Calculated properties

| compound | symmetry | functional | result |
|---|---|---|---|
| Tl₂CeP₂S₇ | #14 | r2SCAN+rVV10 shifted to the HSE06 gap | direct-transition absorption onset at α = 1 × 10⁴ cm⁻¹ 3.18 eV; calculated excess of the optical onset over the energy gap 0.05 eV; direct-transition absorption onset at α = 10 × 10⁴ cm⁻¹ 5.23 eV; linear absorption coefficient (direct transitions, 589 nm) 0.00 per μm; ideal solar cell efficiency for a 0.5 μm thick absorber with direct absorption only 1.1 % |
| V₄MoFe | #123 | r2SCAN meta-GGA | formation energy per atom -0.10 eV per atom |